First-principles data

δ′-O3SiSr [P2_1/c], Zn interstitial defect by the study of a defect (r²SCAN, against HSE06's band edges) → E_f(defect) at EF = (EV + EC)/2 for the most favorable chemical potentials 2.61 eV, midgap interstitial formation energy E_form relative to the elemental phase 2.61 eV
monoclinic N2O2S2Se [C2/c], Ge incorporated on the N sublattice by the study of a defect (r²SCAN+rVV10, against HSE06's band edges) → E_f(defect) at EF = (EV + EC)/2 for the most favorable chemical potentials 3.87 eV
cubic GaN, Na interstitial defect by the study of a defect (r²SCAN, against HSE06's band edges) → E_f(defect) at EF = (EV + EC)/2 for the most favorable chemical potentials 3.88 eV, midgap interstitial formation energy E_form relative to the elemental phase 3.71 eV
Ti3W2O12 [Pbcn], interstitial Li by the study of a defect (r²SCAN, against HSE06's band edges, with one trapped carrier's self-interaction removed) → E_f(defect) at EF = (EV + EC)/2 for the most favorable chemical potentials -1.03 eV, midgap interstitial formation energy E_form relative to the elemental phase -3.76 eV
La3Ga5O12 [Ia-3d], Na on La's site by the study of a defect (r²SCAN, against HSE06's band edges, with one trapped carrier's self-interaction removed) → E_f(defect) at EF = (EV + EC)/2 for the most favorable chemical potentials 1.41 eV, defect formation energy at mid-gap on the lowest-energy site under the most favorable growth conditions 1.41 eV
CdBe2Se3 [Fdd2], Cu on Cd's site by the study of a defect (r²SCAN, against HSE06's band edges, with one trapped carrier's self-interaction removed) → E_f(defect) at EF = (EV + EC)/2 for the most favorable chemical potentials -0.33 eV, defect formation energy at mid-gap on the lowest-energy site under the most favorable growth conditions -0.33 eV
MgCd3O4 [P-43m], interstitial Cl by the study of a defect (r²SCAN, against HSE06's band edges) → E_f(defect) at EF = (EV + EC)/2 for the most favorable chemical potentials 2.98 eV, midgap interstitial formation energy E_form relative to the elemental phase 1.61 eV
Bi2O2Se [I4/mmm], Se vacancy by the study of a defect (r²SCAN, against HSE06's band edges) → E_f(defect) at EF = (EV + EC)/2 for the most favorable chemical potentials -0.27 eV
tetragonal ordered Cd0.75Zn0.25Te [I-42m], Ag incorporated on the Cd sublattice by the study of a defect (r²SCAN+rVV10, against HSE06's band edges) → E_f(defect) at EF = (EV + EC)/2 for the most favorable chemical potentials 0.16 eV, defect formation energy at mid-gap on the lowest-energy site under the most favorable growth conditions 0.16 eV
BaSr2O3 [P-3m1], Ag on Sr's site by the study of a defect (r²SCAN, against HSE06's band edges, with one trapped carrier's self-interaction removed) → E_f(defect) at EF = (EV + EC)/2 for the most favorable chemical potentials 0.82 eV, defect formation energy at mid-gap on the lowest-energy site under the most favorable growth conditions 0.82 eV
orthorhombic N2OSi2 [Cmc2_1], O-on-N antisite by the study of a defect (r²SCAN, against HSE06's band edges) → E_f(defect) at EF = (EV + EC)/2 for the most favorable chemical potentials 1.34 eV
2H-GaS, Mn interstitial defect by the study of a defect (r²SCAN+rVV10, against HSE06's band edges) → E_f(defect) at EF = (EV + EC)/2 for the most favorable chemical potentials 1.36 eV, midgap interstitial formation energy E_form relative to the elemental phase 0.69 eV
tetragonal BeMgP4Sn2 [I-4], Sc incorporated on the Sn sublattice by the study of a defect (r²SCAN, against HSE06's band edges) → E_f(defect) at EF = (EV + EC)/2 for the most favorable chemical potentials 1.63 eV, defect formation energy at mid-gap on the lowest-energy site under the most favorable growth conditions 1.63 eV
14H-SiC [P3m1], interstitial Cu by the study of a defect (r²SCAN, against HSE06's band edges) → E_f(defect) at EF = (EV + EC)/2 for the most favorable chemical potentials 4.51 eV, formation energy of interstitial Cu at mid-gap, referenced to elemental Cu 4.51 eV
hexagonal O19Ta7Y [P-6c2], Cl interstitial defect by the study of a defect (r²SCAN, against HSE06's band edges) → E_f(defect) at EF = (EV + EC)/2 for the most favorable chemical potentials 2.04 eV, formation energy of interstitial Cl at mid-gap, referenced to elemental Cl 0.84 eV
Ti2SnO6 [P-31m], Bi on Ti's site by the study of a defect (r²SCAN, against HSE06's band edges) → E_f(defect) at EF = (EV + EC)/2 for the most favorable chemical potentials 1.86 eV